r2SCAN gives a Zn atom (bonded to 4 O; 3.63 Å from the defect) at an O vacancy (charge +2; the missing O was bonded to 1 In, 1 Ga and 2 Zn; nearest metals Ga at 2.0 Å, Zn at 2.1 Å, Zn at 2.5 Å, In at 2.7 Å and Ga at 3.5 Å) in amorphous In-Ga-Zn oxide (In:Ga:Zn = 1:3:2) (remark: such values missed their lab check; a learned potential made the glass; includes a lasting rearrangement of the glass) a ⁶⁷Zn C_Q of 22.5 MHz and an asymmetry parameter η of the electric field gradient tensor of 0.54.

r2SCAN+rVV10 gives the etch step (*O)3SiF + HF(g) + H2O(g) → (*O)2SiF2 + *OH + H2O(g) (HF breaking the Si-O back bond, with H2O as the proton's relay; biaxially strained by +4%) on hydroxylated low-cristobalite SiO2(101) with 4.9 non-geminal silanols per nm² (surface unit cell of 1.76 nm²) a zero-point energy contribution to the activation energy from the adsorbed state of 0.02 eV, a difference in zero-point vibrational energy between the transition state and the separated reactants of 0.20 eV, a ZPE correction to the coadsorption energy of the two reactant molecules before reaction of 0.18 eV and a ΔZPE of reaction (separated reactants → separated products) of 0.10 eV.

HSE06 on r2SCAN geometries gives an O atom (bonded to 4 In; to 3 In without the defect; 3.01 Å from the defect) at an O vacancy holding one H (charge +1; as H on metal; the missing O was bonded to 4 In; nearest metals In at 2.1 Å, In at 2.2 Å, In at 2.3 Å, In at 2.8 Å and In at 3.8 Å) in amorphous mixed oxide of indium, gallium and zinc in the atomic proportions 4:1:1 (remark: such values missed their lab check; a learned potential made the glass) a ¹⁷O quadrupole coupling constant (C_Q) of 3.14 MHz.

rev-vdW-DF2 gives the reaction MoCp2Cl2* → Mo(cyclo[CCHCHCHCH])CpCl2* + H* on Mo(110) precovered with 9.1 NH per nm² (1.75 nm² surface supercell) (remark: this method missed its lab check on clean surfaces' barriers; the layer rearranges into a higher form than its reference, and a lower one may exist; an adsorbed state may be short-lived; the layer has a lower arrangement that the search missed; the barrier may be too low, as DFT didn't follow the whole path) a forward activation barrier from the adsorbed reactant of 0.28 eV.

G0W0@ωB97X-D3(BJ)//ωB97X-D3(BJ) predicts that gaseous In(NEtMe)2 (name: bis(ethylmethylamido)indium) (remark: not checked against measurements) has an electron binding energy of occupied level 13, numbered downward from the highest with degenerate levels taken together of 15.2 eV, an electron binding energy of occupied level 14, numbered downward from the highest with degenerate levels taken together of 15.4 eV, an electron binding energy of occupied level 15, numbered downward from the highest with degenerate levels taken together of 15.7 eV, an electron binding energy of occupied level 16, numbered downward from the highest with degenerate levels taken together of 18.9 eV, an electron binding energy of occupied level 17, numbered downward from the highest with degenerate levels taken together of 19.1 eV and an electron binding energy of occupied level 18, numbered downward from the highest with degenerate levels taken together of 21.0 eV.

PBEsol on HSE06 geometries gives a vanadium atom occupying a gallium lattice site in Ga1 In1 O4 Zn1 in P2/m (Ga and Zn ordered in rows, charge 0, spin 1, about Cs symmetry, nucleus: In with 6 O at 2.15 to 2.21 Å, 3.63 Å from the atom with the most spin, mean of 2 alike) a quadrupolar coupling constant C_Q of ¹¹⁵In of 145 MHz and a spin-up minus spin-down electron count in the atom's Voronoi cell of 0.005 electrons.

r2SCAN on HSE06 geometries predicts that the Ti_{Hf}-Sc_{Hf} associate in ordered Hf0.5Zr0.5O2 in Pc (polar orthorhombic phase, Hf and Zr in alternate (001) planes, charge 0, spin 1/2, about C1 symmetry, nucleus: Zr with 7 O at 2.02 to 2.29 Å, 2.28 Å from the atom with the most spin) (remark: hardly checked against measurements for such a metal; a lower, rearranged state exists; the isotropic part lacks core polarization; in a test radical the isotropic part was over 25% off the all-electron value) has a ⁹¹Zr anisotropic hyperfine coupling constant b (A∥ = a + 2b) of -0.43 MHz.

RPBE predicts that Al1 Ni3 in Pm-3m (ordered fcc (L1_2), tensile axis ∥ [111], σ_ij = 0 except for the axial component) (remark: past the first instability in PBEsol) has a true stress at 27.5% tensile strain of 29.5 GPa and a true stress at 30% tensile strain of 28.9 GPa.

r2SCAN gives β-Ga2O3 (space group C2/m) doped with 6.3×10²⁰ cm⁻³ P substituting for 1.67% of the Ga (uncharged dopants in a regular array, each next to 4 oxygen atoms, r2SCAN lattice as before doping, mirror-only site symmetry, SOC ignored) (remark: not checked against measurements) a calculated undoped band-gap energy E_g0 of 2.964 eV.

ωB97X-D3(BJ) gives the exit-channel complex of the gas-phase Ti(CH3)3F + Al(CH3)3 → Ti(CH3)4 + Al(CH3)2F ligand exchange (S = 0) a Ti-F internuclear distance for the bond broken in going from reactants to products of 1.96 Å, a Mayer bond order of the Ti–F bond broken in the reaction of 0.43, an Al-C internuclear distance for the bond broken in going from reactants to products of 2.05 Å, a Mayer bond order of the Al–C bond broken in the reaction of 0.72, a r_Ti–C (bond formed during the reaction) of 2.48 Å and a MBO of the Ti–C bond that forms in the reaction of 0.40.

r2SCAN on r2SCAN+rVV10 geometries gives a surface Rh atom (bonded to 9 Rh, and to Br of the adsorbate; 0.1 Å above the adsorbate-free surface's top heavy atom; one of 3 alike) beside intact adsorbed SiBr4 on bare Rh(111) (coverage 1.01 per nm²) (remark: at best metastable, as a reacted form is lower) a net Bader charge of the rhodium atom in the ground state of -0.01 e and a Bader charge of Rh with the core hole (hole charge included) of -0.12 e.

r2SCAN predicts that the point defect B_{i} in c-BN (charge -1, Cs but nearly C2v symmetry, local vibrational mode: the highest of 3, mainly a stretch of N-B) has a kinetic energy distribution (KED) fraction for the B atom in the defect of 0.51, a fractional contribution to the kinetic energy of the mode from one nitrogen atom located 1.32 Å from the defect boron of 0.45 and a tilt of the defect B atom's oscillation direction away from ⟨100⟩ of 3 deg.

ωB97M-V/C-PCM//B3LYP-D4 predicts that the aqueous oxidation of the Si-Si bond of Si(OH)3-SiH2SiH3 (a cluster model of silicon) by H2O2 (3 further explicit waters, etchant at 1 mol/L, multistep oxidation) (remark: this method missed its lab check) has a largest free energy barrier at 25 °C measured from the reactants or any preceding minimum of 109.2 kJ/mol and a log10 of the reaction rate per bond in 1/s from the Eyring equation at 25 °C with 1 M etchant of -6.3.

rev-vdW-DF2 gives SiHCl3 adsorbed on Si-terminated Mo3Si(110) precovered with 14.8 F per nm² (1.35 nm² cell) (remark: this method missed its lab check on clean surfaces; the surface itself rearranges; the layer rearranges into a lower form than its reference; may include a further rebuilding of the surface) a chemisorption or physisorption energy (negative if bound) of -0.31 eV.

r2SCAN ΔSCF on r2SCAN+rVV10 geometries gives an O atom (bonded to C and Hf, and to Al of the surface) of intact adsorbed Hf(OtBu)4 on a-Al2O3 (7.2 OH/nm²) (at a coverage of 0.45/nm²) (remark: its lab check passed, but had no case like this; one small patch, and a learned potential made the glass; the surface is metastable, as it has a lower form; partly dissociated, with a bond stretched by over 18%; a bond of the surface opens) an O 1s core ionization energy (relative to the vacuum level of the surface with no adsorbate, calibrated using one experimental peak) of 536.32 eV, an O 1s chemical shift referenced to the substrate's own O 1s line of 0.29 eV, an initial-state O 1s chemical shift referenced to the substrate signal of 0.33 eV and a final-state component of the O 1s CLS (referenced to the substrate line) of -0.04 eV.

HSE06 on r2SCAN+rVV10 geometries predicts that Lu-substituted GaN in the layered hexagonal phase, kept flat, with Lu at 33.3% cation-site occupancy (epitaxially strained to the (0001) plane of the wurtzite phase at -2% biaxial strain, single Ga32Lu16N48 SQS) (remark: not checked against measurements) has a valence-band edge referenced to that of the wurtzite film, with anion-site alignment of 0.54 eV and an anion-aligned CBM shift from the wurtzite film of -0.14 eV.

PBEsol ΔSCF on r2SCAN+rVV10 geometries gives a C atom (bonded to 3 H and C; one of 3 alike) of intact adsorbed NEt3 on bare (110)-oriented tungsten surface (at a coverage of 0.88/nm²) (remark: not checked against measurements; the hole is probably overscreened in this small cell; a charge-transfer final state, so the main line may lie higher) a core-level C 1s binding-energy shift (relative to C bonded to 3 H and C in gaseous NEt3, after adding the adsorbate-free surface's work function) of 0.12 eV.

LC-ωPBE-D3(BJ)/SMD//B3LYP-D4 predicts that H3PO4-mediated Al–Sb bond scission in the AlSb model cluster Al(OH)2(H2O)-SbH2 in water (microsolvated by 3 extra waters, 1 mol/L etchant, metal binds the entering ligand first) (remark: this method missed its lab check; the metal has fewer neighbors than in many solids, so may react far more easily than its film; the metal may hold too few waters; ωB97M-V's barriers on metals are below measured ones) has a largest free energy barrier at 25 °C measured from the reactants or any preceding minimum of 35.5 kJ/mol and a log10 of the reaction rate per bond in 1/s from the Eyring equation at 25 °C with 1 M etchant of 6.6.

HSE06 predicts that a Hf atom (bonded to 5 O at 2.03 to 2.22 Å and 1 N at 2.34 Å; bonded to the added N; 0.4 Å into the amorphous HfO2 from the interface) at an O vacancy with added N (charge +1; 0.2 Å into the amorphous HfO2 from the interface) in a stack of amorphous HfO2 on amorphous InGaZn4O7 (remark: one small model of the interface) has a ground-state Hf partial charge from intrinsic atomic orbitals of 1.46 e.

RPBE//rev-vdW-DF2 predicts that the reaction Hf(NH2)CpCl* → Hf(HCl)Cp(NH)* on Hf/N-terminated HfN(100) (remark: this method puts whole depositions too far uphill) has a ΔE_rxn (species adsorbed separately) of 3.19 eV.

rev-vdW-DF2//r2SCAN+rVV10 gives the etch step (*Si)GeCl3 → *SiCl + GeCl2(g) (GeCl2 leaving; once the site has reacted with 2 HCl) on chlorine-passivated Si0.5Ge0.5(100)-2×1 surface with a single Cl bonded to every dimer atom (cleaving the 2.15 and 2.43 Å bonds of the Ge initially bound to Cl (2.15, 2.15, 2.15 Å) and Si (2.43 Å), 1.22 nm² slab cell) (remark: not checked against measurements; includes the strain of a crowded layer; may include the relief of strain in an etched pit; one random arrangement of the alloy) a reaction energy, products adsorbed (before desorption) of -0.33 eV.

r2SCAN+rVV10 predicts that GeH4 on 4H-polytype SiC(0001) whose top Si atoms each carry one H (not dissociated, surface concentration 1.02E14 cm-2) has a deformation energy of the substrate of 0.00 eV, an E(adsorbate in adsorbed geometry) − E(relaxed free adsorbate) of 0.00 eV, an interaction energy between the distorted adsorbate and distorted surface of -0.13 eV, a non-local van der Waals contribution to the adsorption energy of -0.11 eV, an adsorption-induced change in zero-point energy of 0.02 eV and a maximum harmonic frequency of the adsorbate of 2170 cm^-1.

HISS gives Zn on Si's site next to interstitial O in diamond cubic Si in Fd-3m (net spin 1 μB at charge -1 and 0 μB at charge -2) (remark: the pair isn't bound at some charges; such values missed their lab check) a relaxation energy in charge state -1, from the equilibrium geometry of charge state -2 of 0.37 eV and a relaxation energy in charge state -2, from the equilibrium geometry of charge state -1 of 0.35 eV.

r2SCAN gives the As_2O≡Ga• defect near the interface of Al2O3 on cation-ended In0.5Ga0.5As(001) (0.5 Å into the In0.5Ga0.5As from interface 2, the lower cation-terminated (001) face of In0.5Ga0.5As against Al2O3, total charge 0, reaction: Ga-Cl + H2O → Ga-OH + HCl) (remark: one path at one site in one model; only H's modes are counted; not checked against measurements) a zero-point energy correction to the forward activation energy, with hydrogen of -0.139 eV, a zero-point energy of the transition state minus that of the reactant state, with deuterium of -0.099 eV, a ZPE correction to the reverse activation energy (H) of -0.016 eV, a ΔZPE of the reverse barrier with deuterium of -0.011 eV, a zero-point energy correction to the reaction energy, with hydrogen of -0.124 eV and a change in reaction energy due to zero-point energy, deuterated of -0.087 eV.